Computed values

amorphous InGaZnO4 of low density (5.24 g/cm³), O atom (bonded to 2 In, 1 Ga and 1 Zn; 3.07 Å from the defect) at an O vacancy holding two H (charge +2; as one H on metal and a hydroxyl; the missing O was bonded to 2 In and 2 Zn; nearest metals In at 2.0 Å, In at 2.2 Å, Zn at 2.2 Å, Zn at 2.3 Å and Ga at 3.4 Å) / HSE06 on r²SCAN geometries (remark: such values missed their lab check; a learned potential made the glass; the sign means little, as η is near 1) / quadrupole coupling C_Q of ¹⁷O 2.44 MHz
amorphous Al$_{2}$O$_{3}$ with 7.2 OH/nm², bis(tert-butylimido)bis(dimethylamido)molybdenum adsorbed on a full inhibitor layer of ethanol (bound by EtOH + OH* → C2H5O* + H2O; 5.4 per nm²), less one molecule per cell,, supercell area of 1.11 nm² / transition-state theory on r²SCAN+rVV10 (remark: not checked against measurements; crowded by its periodic images; one patch of a glass that a learned potential made; the slab has a lower form; with estimated vibrations) / Arrhenius activation energy of molecular desorption (250 °C) 0.90 eV / log10 of the prefactor of molecular desorption in s⁻¹ (250 °C) 19.7 / log10 of the rate constant of molecular desorption in s⁻¹ (150 °C) 9.0 / log10 of the rate constant of molecular desorption in s⁻¹ (250 °C) 11.1 / log10 of the rate constant of molecular desorption in s⁻¹ (350 °C) 12.5
regular Al-O bond near the interface of Al2O3 on GaN(0001), 1.6 Å into the amorphous Al2O3 from interface 1, the Ga face, (0001), of GaN against Al2O3, total charge 0, reaction: among the atoms of Al-O + HF, a step that breaks O-Al, Al-O and O-Al and forms Ga-O, O-Al, O-Al, O-Al, Al-O and Al-F / r²SCAN+rVV10 (remark: one path at one site in one model; not checked against measurements) / energy of the initial state relative to the neutral site alone and HF in the gas 0.07 eV / energy of the final state relative to the neutral site alone and HF in the gas -0.14 eV
CH$_{3}$C(CH$_{2}$)C(C)CH$_{2}$ on Ru(10$\bar{1}$5) / r²SCAN+rVV10//rev-vdW-DF2 (remark: the same calculation in rev-vdW-DF2 missed its lab check) / formation energy (against CH4(g) and H2(g)) 3.95 eV
gas-phase reaction Be(OtBu)2 → Be(OtBu) + OtBu / a collision-limit estimate on r²SCAN-D4//PBE0-D3(BJ) (remark: not checked against measurements) / log10 of an upper bound on the high-pressure rate constant in s⁻¹ (200 °C) -35.0 / log10 of an upper bound on the high-pressure rate constant in s⁻¹ (300 °C) -25.6 / log10 of an upper bound on the high-pressure rate constant in s⁻¹ (400 °C) -18.9
monoclinic HfO$_{2}$ (P2$_{1}$/c), B substituting for Hf, charge +1, spin 1, about C1 symmetry, nucleus: O with 3 Hf at 2.21 to 2.28 Å and 2 O at 2.51 to 2.53 Å, with the most spin / DD-PBE0 on HSE06 geometries (remark: a lower, rearranged state exists) / isotropic ¹⁷O hyperfine coupling a -23.4 MHz / axial ¹⁷O hyperfine coupling b (A∥ = a + 2b) -61.7 MHz / quadrupole coupling eQVzz/h of ¹⁷O -14.2 MHz / net spin on the atom (in its Voronoi cell) 0.832 electrons
Si at the coincidence interface of Ir(111) with Si-terminated 3C-SiC(111), one solute per 0.77 nm² of interface, lattice-matched at 4:3 surface cells with a 30° twist, mismatch strain of 1.9% and 1.9% taken up by SiC / r2SCAN (remark: this method missed its lab check; an idealized interface, with no sites tried inside the SiC; the conductor would break within itself first; includes a transfer of charge that parted faces wouldn't have) / Rice-Wang change in the work of separation per solute atom (negative if embrittling) (solute on the SiC fracture surface) 0.24 eV / change in the work of separation per area (solute on the SiC fracture surface) 0.05 J/m²
gaseous TaEtF4 / PBE0-D3(BJ) / Ta-C distance (centre to ligand) 2.123 Å / shortest Ta-F distance (centre to ligand) 1.852 Å / longest Ta-F distance (centre to ligand) 1.878 Å / intrinsic atomic orbital charge on the central Ta 2.08 e / Bader charge on the central Ta 3.01 e